Calculations on an ordered alloy with Rh substituting for 1 of 16 Mo atoms in molybdenum (Mo) (Im-3m) (uncharged Mo15Rh ordered cell, symmetry Pm-3m) with r²SCAN yield an average lattice parameter a referred to the host unit cell of 3.145 Å.
With RPBE, we obtain for an ordered alloy with Ni substituting for 1 of 16 Ru atoms in ruthenium (Ru) (P6_3/mmc) (modeled as electrically neutral Ru15Ni in a P-6m2 cell) an average lattice parameter a referred to the host unit cell of 2.726 Å and an average lattice parameter c referred to the host unit cell of 4.296 Å.